Formula; Space group; Method; Shortest H–O distance [Å]; Shortest P–O distance [Å]; Shortest Na–O distance [Å]; Shortest Ba–O distance [Å]
NaBaP₃O₉·3H₂O; P-1, no. 2; r2SCAN meta-GGA; 0.96; 1.48; 2.34; 2.70